First-principles data

crystal, symmetry, system, theory, remark, result
rhombohedral La3Rb2AsS4, R-3m, "gap: HSE06, wavelength: 589, thickness: 500", "r2SCAN+rVV10 with independent particles and HSE06's gap, where absorption reaches 1 per μm", "by direct transitions alone, 0.40 eV above the indirect gap", photon energy at which the absorption coefficient reaches 1 μm⁻¹ 2.07 eV
cubic TaCrEu2O6, Pn-3, -, r2SCAN+U, -, mean atomic volume 12.2 Å^3/atom
tetragonal Cu2TlCsSe2, P4mm, -, AFQMC on cohesion (with the RPA's size correction), -, auxiliary-field QMC cohesive energy E_coh 3.15 eV per atom; fraction of the cohesive energy due to electron correlation 52 %
orthorhombic Be2CsGeAs3, Ama2, -, r2SCAN, -, bulk modulus B 59 GPa